Calculated properties

NaFeO₆Br (P312)
functional: LDA+U
remark: without LO-TO splitting
top optical phonon: 733 cm⁻¹

MgRhPdZn (F-43m)
functional: PET-MAD-S 1.6 (machine-learned potential)
remark: without LO-TO splitting
top optical phonon: 303 cm⁻¹